We ran transition-state theory on rev-vdW-DF2//r²SCAN+rVV10 on the reaction Ru(EtCp)* + H2 → RuH(EtCp)* + H* (with that H on an atom that held the fragment) on methylated amorphous SiO2 (a model of SiOCH), with 2.8 Si-CH3 and 1.4 OH per nm², carrying the product of O-H* + Ru(EtCp)2 → O-Ru(EtCp)* + EtCpH (1.45 nm² supercell, gas pressure 10 Pa) (remark: not checked against measurements; one patch of a glass that a learned potential made; the precursor's own reaction is doubtful; the slab may have a lower form) and found that its Arrhenius activation energy of the reaction from the adsorbed state (250 °C) is 0.92 eV, its log10 of the rate constant of the reaction from the adsorbed state in s⁻¹ (250 °C) is 4.3 and its log10 of the forward rate per site in s⁻¹, ignoring the reverse reaction (250 °C) is -3.0.
When a F interstitial in hafnon (HfSiO4) (growth conditions chosen to minimise the dopant's formation energy, F chemical potential -2.73 eV referenced to the element) is calculated with r²SCAN with HSE06 band edges + a polaron self-interaction correction (remark: a lower state may be missing; not checked against measurements), the formation energy with Fermi level at valence band top (charge 0) is 3.75 eV.
When a regular Si-Si bond with added 2 F near the interface of SiO2 on Si(001) (model 2) (1.9 Å from interface 1 on the Si side) is calculated with HSE06 (remark: one site in one model; one charge is only metastable; the defect moves or rebonds away from this site; this method missed its lab check), the transition level above valence band of Si (+1/0) is -2.93 eV.
We ran r²SCAN+rVV10 on monoclinic (P21/c) ZrO2 with Sc on 3.12% of the cation sites and Ta on 3.12% of the cation sites (stress-free, one quasi-random Zr30ScTaO64 cell) (remark: not checked against measurements) and found that its calculated band gap (counting any defect levels) is 4.0 eV.
We ran B3LYP-D4/C-PCM on the first-formed intermediate of the etch step in which aqueous HF2⁻ breaks the Si-N linkage of the silicon nitride model compound Si(NHSiH3)(NH2)2-NHSiH3 (3 further explicit waters, etchant at 1 mol/L, associative path; at this point: adduct) and found that its Si-N distance (bond to the leaving group) is 1.755 Å, its Si-F distance (new bond) is 1.742 Å and its angle between the new bond and the bond to the leaving group is 91 degrees.
We ran r2SCAN on Pt interstitial migration in beta-Si3N4 (path: the lowest for long-range travel along one line, charge 0) (remark: not checked against measurements) and found that its migration barrier is 0.51 eV, its migration volume (positive if pressure raises the barrier) is -0.2 Å³, its slope of the migration barrier with tensile biaxial strain in the (001) plane is -25 meV/%, its slope of the migration barrier with tensile strain under uniaxial stress along [100] (minimum over orientations) is -96 meV/% and its slope of the migration barrier with tensile strain under uniaxial stress along [100] (maximum over orientations) is 60 meV/%.
When gaseous Sb(CF3) (name: (trifluoromethyl)antimony) is calculated with B2GP-PLYP-D3(BJ)//ωB97X-D3(BJ) (remark: not checked against measurements), the vertical ionization energy is 9.03 eV, the adiabatic ionization energy is 9.04 eV, the vertical electron affinity is 1.68 eV, the adiabatic electron affinity is 1.78 eV and the anion vertical detachment energy is 1.85 eV.
When an In-vacancy complex in Si (charge 0, spin 1/2, about C2h symmetry, nucleus: Si with 4 Si at 2.36 to 2.38 Å, 3.93 Å from the atom with the most spin, mean of 2 alike) is calculated with HSE06 (remark: sensitive to the k-mesh; the isotropic part lacks core polarization), the isotropic ²⁹Si hyperfine coupling a is -10.4 MHz and the axial ²⁹Si hyperfine coupling b (A∥ = a + 2b) is -1.98 MHz.